{"formula": "Cr3Se5", "sg": "P2/m", "xc": "r2SCAN", "computed E_gap [eV]": 0.0}
{"formula": "Cd2SbBr2", "sg": "P21/c", "xc": "a fit to the RPA's screening (on r2SCAN's bands)", "inverse screening length [Å⁻¹]": 1.14}